First-principles data

## a-InGaZnO4 (low density, 5.53 g/cc), O atom (bonded to 2 Ga and 1 Zn; 3.15 Å from the defect) at an O vacancy holding one H (charge +1; as H on metal; the missing O was bonded to 1 In, 2 Ga and 1 Zn; nearest metals Ga at 1.7 Å, In at 2.5 Å, Ga at 2.6 Å, Zn at 2.7 Å and Ga at 3.4 Å)
r2SCAN results
remark: not checked against measurements; a learned potential made the glass; without the cell's charged background, about 0.2 eV higher per unit of positive charge; with the core hole its sign may differ
initial-state O 1s core-level shift (CLS) from the mean O binding energy in the defect-free film: -0.15 eV
initial-state contribution to the O 1s binding energy shift, referenced to the same atom with no defect present: -0.23 eV

## amorphous In-Ga oxide (In:Ga = 1:5), O atom (bonded to 1 In and 2 Ga; 2.95 Å from the defect) (the higher in shift of 2 such) at an O vacancy holding two H (charge 0; as two H on metals; the missing O was bonded to 3 Ga; nearest metals Ga at 2.0 Å, Ga at 2.0 Å, Ga at 2.5 Å, Ga at 3.2 Å and Ga at 3.6 Å)
r2SCAN results
remark: not checked against measurements; a learned potential made the glass; with the core hole its sign may differ
initial-state O 1s core-level shift (CLS) from the mean O binding energy in the defect-free film: -0.41 eV
initial-state contribution to the O 1s binding energy shift, referenced to the same atom with no defect present: -0.09 eV

## amorphous 10:1:1 indium-gallium-zinc oxide, O atom (bonded to 3 In and 1 Zn; 2.80 Å from the defect) at interstitial H (charge +1; as a hydroxyl; nearest metals Zn at 2.2 Å, In at 2.6 Å, In at 2.7 Å, In at 2.8 Å and In at 2.9 Å)
r2SCAN results
remark: not checked against measurements; a learned potential made the glass; without the cell's charged background, about 0.2 eV higher per unit of positive charge; with the core hole its sign may differ
initial-state O 1s core-level shift (CLS) from the mean O binding energy in the defect-free film: 0.47 eV
initial-state contribution to the O 1s binding energy shift, referenced to the same atom with no defect present: 0.31 eV

## amorphous In-Ga-Zn oxide (In:Ga:Zn = 1:2:1), O atom (bonded to 2 In and 1 Ga; 2.99 Å from the defect) at an O vacancy holding one H (charge +1; as H on metal; the missing O was bonded to 2 In and 1 Ga; nearest metals In at 2.0 Å, In at 2.1 Å, Ga at 3.0 Å, In at 3.3 Å and Zn at 3.3 Å)
r2SCAN results
remark: not checked against measurements; a learned potential made the glass; without the cell's charged background, about 0.2 eV higher per unit of positive charge; with the core hole its sign may differ
initial-state O 1s core-level shift (CLS) from the mean O binding energy in the defect-free film: -0.21 eV
initial-state contribution to the O 1s binding energy shift, referenced to the same atom with no defect present: 0.16 eV